Calculated properties

When FeGa2Te4 in P-42m (-1% biaxial strain in the (001) plane) is calculated with MACE-MPA-0 (machine-learned potential), the mean atomic volume is 31.0 Å³/atom.
When trigonal Sn4SiGe3 in P3m1 is calculated with GFN1-xTB (tight binding), the mean atomic volume is 28.1 Å³/atom.
We ran DFT-PBE on tetragonal TiCo in P4/nmm and found that its mean atomic volume is 13.6 Å³/atom.
When orthorhombic CdSeO4 in Cmcm is calculated with PET-OMat-S (machine-learned potential), the mean atomic volume is 15.3 Å³/atom.
We ran PET-OMAD-S (machine-learned potential) on YInAlN3 in Imm2 (at 8 GPa) and found that its mean atomic volume is 11.3 Å³/atom.
When orthorhombic PbSnTe2 in Pmma is calculated with PET-OMat-S (machine-learned potential), the mean atomic volume is 34.8 Å³/atom.
When orthorhombic SnSi3C2Ge2 in Pmm2 is calculated with SCAN, the mean atomic volume is 16.6 Å³/atom.
We ran PBE+D3(BJ) on rhombohedral InGaSSe in R3m (-1.5% axial strain in the [11-20] direction) and found that its mean atomic volume is 25.1 Å³/atom.
We ran DFT-PBE on trigonal Ti2NbN3 in P-3m1 and found that its mean atomic volume is 10.0 Å³/atom.
When orthorhombic Ni4SiGe3 in Pmn2_1 (+3% axial strain in the [001] direction) is calculated with DFT-r2SCAN, the mean atomic volume is 13.1 Å³/atom.
We ran PET-OMAD-S (machine-learned potential) on cubic KNaO in F-43m and found that its mean atomic volume is 18.0 Å³/atom.
When orthorhombic Hf4ZrN5 in Immm (biaxially strained by +1% in the (001) plane) is calculated with DFT-r2SCAN, the mean atomic volume is 11.7 Å³/atom.